W₃Mo₂Si₁₀ (space group C2/m) by PET-OMAD-S (machine-learned potential) => formation energy per atom -0.51 eV/atom